First-principles data

When Cu3Sn2Si3P6 [I-43m, cubic] is calculated with r2SCAN+rVV10, the elastic shear modulus is 52 GPa and the E-modulus is 130 GPa. We ran DFT-r2SCAN on Sc4Ir7Ge6 (scandium iridium germanide) [Im-3m, cubic] and found that its elastic shear modulus is 112 GPa and its E-modulus is 282 GPa. When Pt2ThS4 (platinum thorium sulfide) [I41/a, tetragonal] is calculated with DFT-r2SCAN, the elastic shear modulus is 24 GPa and the E-modulus is 67 GPa. We ran DFT-r2SCAN on CsBa5Ta4Nb2O18 [Pmmm, orthorhombic] and found that its elastic shear modulus is 107 GPa and its E-modulus is 270 GPa. When Cu2Pa4O11 [C2/c] is calculated with r2SCAN+U, the elastic shear modulus is 42.6 GPa and the E-modulus is 116 GPa. When YTiSbO6 [P312, trigonal] is calculated with DFT-r2SCAN, the elastic shear modulus is 75 GPa and the E-modulus is 195 GPa. When spinel cadmium aluminate is calculated with DFT-r2SCAN, the elastic shear modulus is 72 GPa and the E-modulus is 191 GPa. We ran DFT-r2SCAN on Cu3BS4 [P-43m, cubic] and found that its elastic shear modulus is 51 GPa and its E-modulus is 132 GPa. When Nb [Im-3m] is calculated with DFT-r2SCAN, the elastic shear modulus is 24 GPa and the E-modulus is 69 GPa. In the lab, Nb (Im-3m) shows a shear modulus of 37.5 GPa (bcc) and a Young's modulus of 105 GPa (bcc). We ran r2SCAN+U on CsTi2V3O12 (cesium titanium vanadium oxide) [R-3c, rhombohedral] and found that its elastic shear modulus is 44 GPa and its E-modulus is 113 GPa. We ran DFT-PBEsol on Lu3HfN4 (lutetium hafnium nitride) [Pm-3m, cubic] and found that its elastic shear modulus is 170 GPa and its E-modulus is 402 GPa. We ran r2SCAN+rVV10 on Mo8BS16Br3 [R32, rhombohedral] and found that its elastic shear modulus is 24 GPa and its E-modulus is 60 GPa. When Ca2YC6 (calcium yttrium carbide) [Immm, orthorhombic] is calculated with DFT-r2SCAN, the elastic shear modulus is 36 GPa and the E-modulus is 93 GPa. When the Cs-Ag compound CsAg [Fm-3m, cubic] is calculated with r2SCAN+rVV10, the elastic shear modulus is 3 GPa and the E-modulus is 8 GPa. We ran DFT-r2SCAN on GeSi5 [Pbam, orthorhombic] and found that its elastic shear modulus is 61 GPa and its E-modulus is 148 GPa. We ran DFT-r2SCAN on LiHf3N4 (lithium hafnium nitride) [Pm-3m, cubic] and found that its elastic shear modulus is 193 GPa and its E-modulus is 462 GPa.